Computed values

Q: What does transition-state theory on r²SCAN+rVV10 give for the reaction Si-CH3 + HBr → Si-Br + CH4 of one molecule with one Si-CH3 bond in organosilicate glass (SiCOH) with CH3/Si = 2/3 (Si27C18O45H54 model) (at one 1.84 Å bond picked as typical, with the attacked Si bonded to 3 O and 1 C, and the leaving C to 3 H and 1 Si at angles of 110°, 112° and 112° to the bond) (remark: not checked against measurements; the glass is a bond-switching model; no tunnelling or back reaction)?
A: The log10 of the prefactor in s⁻¹ (including the zero-point term, 900 °C) is 12.0.

Q: What does transition-state theory on r²SCAN+rVV10 give for the reaction Si-O + H2O → Si-OH + H-O of one molecule with one Si-O bond in phosphosilicate glass with one P to eight Si (modelled as Si32P4O74) (at one 1.65 Å bond picked for a low product, with the attacked Si bonded to 4 O, and the leaving O to 1 P and 1 Si at an angle of 130° to the bond) (remark: not checked against measurements; the glass is a bond-switching model; rough, as the saddle's unstable mode wasn't resolved; no tunnelling or back reaction)?
A: The log10 of the prefactor in s⁻¹ (including the zero-point term, 25 °C) is 13.4, the log10 of the rate constant in s⁻¹ (once the molecule is beside the bond, 400 °C) is 4.5, the log10 of the rate per bond in s⁻¹ (in equilibrium with the gas at 1 bar, 400 °C) is -0.1, the log10 of the prefactor in s⁻¹ (including the zero-point term, 400 °C) is 12.3, the log10 of the rate constant in s⁻¹ (once the molecule is beside the bond, 900 °C) is 7.5 and the log10 of the rate per bond in s⁻¹ (in equilibrium with the gas at 1 bar, 900 °C) is 1.9.

Q: What does transition-state theory on r²SCAN+rVV10 give for the reaction Si-C + HF → Si-F + H-C of one molecule with one Si-C bond in hydrogenated amorphous silicon carbonitride (SiCN:H) with 39% H (modelled as Si36N22C28H54) (at one 1.92 Å bond picked for a low transition state, with the attacked Si bonded to 2 N and 2 C, and the leaving C to 1 H and 3 Si at angles of 93°, 102° and 146° to the bond) (remark: not checked against measurements; the glass is a bond-switching model; no tunnelling or back reaction)?
A: The log10 of the prefactor in s⁻¹ (including the zero-point term, 25 °C) is 13.8, the log10 of the rate constant in s⁻¹ (once the molecule is beside the bond, 400 °C) is 8.6, the log10 of the rate per bond in s⁻¹ (in equilibrium with the gas at 1 bar, 400 °C) is 4.8, the log10 of the prefactor in s⁻¹ (including the zero-point term, 400 °C) is 12.8, the log10 of the rate constant in s⁻¹ (once the molecule is beside the bond, 900 °C) is 10.1 and the log10 of the rate per bond in s⁻¹ (in equilibrium with the gas at 1 bar, 900 °C) is 5.3.

Task: estimate the transition-state theory on r²SCAN+rVV10 result for the reaction Si-C + H2 → Si-H + H-C of one molecule with one Si-C bond in a-SiBCN containing 8 at.% H (Si28B24N54C8H10 cell) (at one 1.77 Å bond picked for a low transition state and for a low product, with the attacked Si bonded to 2 N and 1 C, and the leaving C to 1 B and 2 Si at angles of 110° and 117° to the bond) (remark: not checked against measurements; the glass is a bond-switching model; other bonds change too; the attacked bond doesn't fully break; no tunnelling or back reaction).
Answer: log10 of the prefactor in s⁻¹ (including the zero-point term, 25 °C) 10.2, log10 of the prefactor in s⁻¹ (including the zero-point term, 400 °C) 10.1 and log10 of the prefactor in s⁻¹ (including the zero-point term, 900 °C) 9.9